Computed values

| Compound | Theory | Remark | Total thermal conductivity at 300 K [W/(m K)] | Electronic thermal conductivity at 300 K [W/(m K)] | Vibrational thermal conductivity at 300 K [W/(m K)] |
|---|---|---|---|---|---|
| amorphous calcium-zirconium-titanium-phosphorus alloy (59 at.% Ca, 20 at.% Zr, 16 at.% Ti and 5 at.% P) | r2SCAN meta-GGA | a learned potential made the glass; the alloy has partly unmixed; this method failed its lab check | 4.97 | 4.57 | 0.40 |
| amorphous zirconium-niobium-boron alloy (68 at.% Zr, 22 at.% Nb and 10 at.% B) | r2SCAN meta-GGA | a learned potential made the glass; this method failed its lab check | 5.57 | 4.95 | 0.62 |
| amorphous W3Zr alloy | r2SCAN meta-GGA | a learned potential made the glass; some cells are partly ordered; this method failed its lab check | 5.63 | 5.07 | 0.55 |
| amorphous zirconium-silicon alloy (73 at.% Zr and 27 at.% Si) | r2SCAN meta-GGA | a learned potential made the glass; this method failed its lab check | 4.62 | 4.09 | 0.52 |
| amorphous tantalum-boron-nitrogen (50 at.% Ta, 22 at.% B and 28 at.% N) | r2SCAN meta-GGA | a learned potential made the glass; this method failed its lab check | 3.36 | 2.84 | 0.51 |
| amorphous zirconium-tantalum-copper alloy (71 at.% Zr, 19 at.% Ta and 10 at.% Cu) | r2SCAN meta-GGA | a learned potential made the glass; some cells are partly ordered; this method failed its lab check | 5.56 | 5.02 | 0.54 |
| amorphous W40Ni25P25Si10 | r2SCAN meta-GGA | a learned potential made the glass; this method failed its lab check | 3.78 | 3.32 | 0.47 |
| amorphous Cu4NbNiTiZr alloy | r2SCAN meta-GGA | a learned potential made the glass; this method failed its lab check | 5.12 | 4.39 | 0.73 |
| amorphous tungsten-tantalum-copper alloy (64 at.% W, 24 at.% Ta and 12 at.% Cu) | r2SCAN meta-GGA | a learned potential made the glass; this method failed its lab check | 5.57 | 4.98 | 0.59 |
| amorphous tungsten-boron alloy (79 at.% W and 21 at.% B) | r2SCAN meta-GGA | a learned potential made the glass; this method failed its lab check | 5.22 | 4.64 | 0.58 |
| amorphous tungsten-nickel alloy (74 at.% W and 26 at.% Ni) | r2SCAN meta-GGA | a learned potential made the glass; this method failed its lab check | 5.83 | 5.25 | 0.59 |
| amorphous tungsten-molybdenum alloy (63 at.% W and 37 at.% Mo) | r2SCAN meta-GGA | a learned potential made the glass; some cells are partly ordered; this method failed its lab check | 6.64 | 6.04 | 0.60 |
| amorphous tantalum-nitrogen (67 at.% Ta and 33 at.% N) | r2SCAN meta-GGA | a learned potential made the glass; some cells are partly ordered; this method failed its lab check | 3.80 | 3.30 | 0.50 |
| amorphous titanium-silicon-nitrogen (55 at.% Ti, 20 at.% Si and 25 at.% N) | r2SCAN meta-GGA | a learned potential made the glass; this method failed its lab check | 4.01 | 3.21 | 0.80 |
| amorphous Mg7Zn3 alloy | r2SCAN meta-GGA | a learned potential made the glass; some cells are partly ordered; this method failed its lab check | 16.1 | 15.5 | 0.54 |
| amorphous W59Cu29Al12 | r2SCAN meta-GGA | a learned potential made the glass; some cells are partly ordered; this method failed its lab check | 4.92 | 4.39 | 0.54 |
| amorphous Zr62Ti38 | r2SCAN meta-GGA | a learned potential made the glass; some cells are partly ordered; this method failed its lab check | 5.29 | 4.62 | 0.66 |
| amorphous molybdenum-tantalum-silicon alloy (52 at.% Mo, 26 at.% Ta and 22 at.% Si) | r2SCAN meta-GGA | a learned potential made the glass; this method failed its lab check | 5.20 | 4.66 | 0.54 |
| amorphous tungsten-nickel-boron-phosphorus (35 at.% W, 25 at.% Ni, 15 at.% B and 25 at.% P) | r2SCAN meta-GGA | a learned potential made the glass; this method failed its lab check | 3.76 | 3.31 | 0.45 |
| amorphous nickel-platinum-boron alloy (61 at.% Ni, 22 at.% Pt and 17 at.% B) | r2SCAN meta-GGA | a learned potential made the glass; this method failed its lab check | 8.93 | 8.33 | 0.60 |
| amorphous Cu3Y alloy | r2SCAN meta-GGA | a learned potential made the glass; this method failed its lab check | 6.91 | 6.29 | 0.62 |
| amorphous molybdenum-tungsten-boron-nitrogen (37 at.% Mo, 13 at.% W, 40 at.% B and 10 at.% N) | r2SCAN meta-GGA | a learned potential made the glass; this method failed its lab check | 4.71 | 4.13 | 0.58 |
| amorphous Ca7Zr3 alloy | r2SCAN meta-GGA | a learned potential made the glass; the alloy has partly unmixed; this method failed its lab check | 6.57 | 6.16 | 0.41 |
| amorphous nickel-titanium-niobium-zirconium alloy (59 at.% Ni, 25 at.% Ti, 9 at.% Nb and 7 at.% Zr) | r2SCAN meta-GGA | a learned potential made the glass; this method failed its lab check | 4.76 | 3.99 | 0.77 |
| amorphous Ta50Y50 | r2SCAN meta-GGA | a learned potential made the glass; this method failed its lab check | 4.20 | 3.80 | 0.40 |
| amorphous Ca60Al30Ga10 | r2SCAN meta-GGA | a learned potential made the glass; this method failed its lab check | 3.30 | 2.92 | 0.38 |
| amorphous tungsten-copper alloy (77 at.% W and 23 at.% Cu) | r2SCAN meta-GGA | a learned potential made the glass; some cells are partly ordered; this method failed its lab check | 5.53 | 4.94 | 0.59 |
| amorphous tantalum-titanium alloy (51 at.% Ta and 49 at.% Ti) | r2SCAN meta-GGA | a learned potential made the glass; some cells are partly ordered; this method failed its lab check | 5.39 | 4.91 | 0.48 |
| amorphous Mo70Ge30 | r2SCAN meta-GGA | a learned potential made the glass; some cells are partly ordered; this method failed its lab check | 5.46 | 4.71 | 0.75 |
| amorphous nickel-zirconium-silicon alloy (62 at.% Ni, 25 at.% Zr and 13 at.% Si) | r2SCAN meta-GGA | a learned potential made the glass; this method failed its lab check | 4.86 | 4.15 | 0.71 |
| amorphous Al75W25 | r2SCAN meta-GGA | a learned potential made the glass; some cells are partly ordered; this method failed its lab check | 3.20 | 2.64 | 0.56 |
| a-Ni5WB4 | r2SCAN meta-GGA | a learned potential made the glass; this method failed its lab check | 4.73 | 4.04 | 0.69 |